Simulation summary

At the HSE level, Rb5RhSO2 (space group P4/mmm) shows a calculated bandgap energy of 2.50 eV.